{"compound": "α-SrSiO3", "system": "-1.5% biaxial strain in (010), no Poisson relaxation", "method": "HSE06", "calculated electronic band gap [eV]": 6.5}